Calculated properties

Task: estimate the optB88-vdW//r²SCAN+rVV10 result for MoF6 adsorbed on a full inhibitor layer of pyridine (bound by pyridine → C5H4N* + ½ H2; 4.5 per nm²) on clean TiN(100) surface (A = 1.78 nm² per cell) (remark: not checked against measurements; its electronic state is in doubt; the adsorbed precursor is ionized, so this holds only at about one per cell).
Answer: adsorption energy for molecular (undissociated) adsorption, negative if favourable -2.17 eV

Task: estimate the r2SCAN meta-GGA result for an O atom (bonded to 3 In and 1 Ga; 2.89 Å from the defect) at interstitial H (charge -1; as a hydroxyl; nearest metals In at 2.4 Å, Zn at 2.5 Å, In at 2.5 Å, In at 2.8 Å and In at 2.9 Å) in amorphous In-Ga-Zn oxide (In:Ga:Zn = 4:1:1) (remark: such values missed their lab check; a learned potential made the glass; metals trap two of the electrons, and in HSE06 such forms are almost never as stable as charge +1; includes a lasting rearrangement of the glass).
Answer: NQCC C_Q for ¹⁷O 1.74 MHz and electric-field-gradient (EFG) asymmetry η 0.41

Q: What does r²SCAN ΔSCF on r²SCAN+rVV10 geometries give for a surface Ru atom (bonded to 9 Ru, and to N and Ti of the adsorbate; 0.1 Å above the adsorbate-free surface's top heavy atom; one of 2 alike) beside the adsorbed product of the step Ti(NMe2)4 → Ti(NMe2)3* + NMe2* on clean Ru(0001) (surface coverage 0.99 nm⁻²) (remark: its lab check passed, but had no case like this; the product may have lower forms)?
A: The Ru 3d5/2 core-electron binding energy (CEBE) from EF on a scale anchored to one measured line is 279.83 eV, the binding energy offset of the ruthenium 3d5/2 photoemission peak from the substrate's own peak is -0.17 eV, the initial-state contribution to the Ru 3d5/2 core-level shift relative to the substrate peak is -0.19 eV and the final-state contribution to the Ru 3d5/2 core-level shift relative to the substrate peak is 0.02 eV.

Task: estimate the RPBE + harmonic transition-state theory on rescaled r²SCAN geometries and vibrations result for B_i migration in NiSi (space group Pnma) (along [010], the slowest diffusion direction) (remark: not checked against measurements; a lower path may have been missed; most of the impurity would be trapped at vacancies, so a measured diffusivity would be lower).
Answer: log10 of the diffusion coefficient in m²/s at 100 °C -24.6, log10 of the diffusion coefficient in m²/s at 400 °C -16.6, log10 of the diffusion coefficient in m²/s at 800 °C -12.9, diffusion Ea (local Arrhenius slope, 400 °C) 1.34 eV and log10 D0 (D0 in m²/s, T = 400 °C) -6.6

Task: estimate the r2SCAN meta-GGA result for an O atom (neighbours Zn at 1.87 Å (which has 4 O), Zn at 1.92 Å (4 O), Zn at 1.94 Å (4 O), Zn at 2.14 Å (5 O); 2.47 Å from the defect) at interstitial H (charge -1; as H on metal; nearest metals Zn at 1.7 Å, Zn at 1.7 Å, Zn at 2.6 Å, Zn at 2.8 Å and Zn at 3.3 Å) in amorphous InGaZnO4 (remark: such values missed their lab check; a learned potential made the glass; usually not the lowest form at this charge; includes a lasting rearrangement of the glass).
Answer: NQCC C_Q for ¹⁷O 2.89 MHz and electric-field-gradient (EFG) asymmetry η 0.23

Task: estimate the RPBE//r²SCAN+rVV10 result for the reaction I* + H* → HI(g) (recombinative desorption) at two bonded surface atoms (Si-I and Si-H) on otherwise H-covered Si(110) (1.25 nm² cell) (remark: not checked against measurements; other bonds change too).
Answer: reaction energy to the separated products 2.57 eV, ΔEr to the adsorbed product state, prior to desorption 2.34 eV and desorption energy of the gas-phase product 0.23 eV

Task: estimate the r2SCAN meta-GGA result for an O atom (bonded to 1 In and 2 Ga; 3.71 Å from the defect) at an O vacancy (charge 0; the missing O was bonded to 1 In and 2 Ga; nearest metals In at 1.4 Å, Ga at 2.0 Å, Ga at 2.5 Å, Zn at 3.5 Å and Ga at 3.5 Å) in amorphous multicomponent oxide with In, Ga and Zn cations in a mole ratio of 2:3:1 (remark: not checked against measurements; a learned potential made the glass; with the core hole its sign may differ).
Answer: initial-state O 1s binding energy relative to the average for oxygen in the defect-free film -0.07 eV and initial-state contribution to the O 1s binding energy shift, referenced to the same atom with no defect present 0.10 eV

Q: What does scalar-relativistic ωB97M-V give for the potassium–calcium neutral-atom pair in isolation (lowest-energy electronic solution found, vs. two non-interacting atoms) (remark: not checked against measurements)?
A: The interaction energy ΔE_int at 1.8 Å is 8.128 eV, the interaction energy ΔE_int at 2 Å is 4.874 eV, the interaction energy ΔE_int at 2.2 Å is 3.192 eV, the interaction energy ΔE_int at 2.4 Å is 2.260 eV, the interaction energy ΔE_int at 2.6 Å is 1.674 eV and the interaction energy ΔE_int at 2.8 Å is 1.158 eV.